First-principles data

La2Sc, (110) film, about 10 Å thick | r2SCAN meta-GGA | density of electronic states g(E) within roughly 0.2 eV on either side of the Fermi level 1.683 states/eV per atom
Ag2 Mg1 Se4 Te1 (space group Imma, #74), Cu at the Mg position, substituted fraction x = 1/4 | SevenNet-l3i5 (machine-learned potential) | ΔE_sub 2.48 eV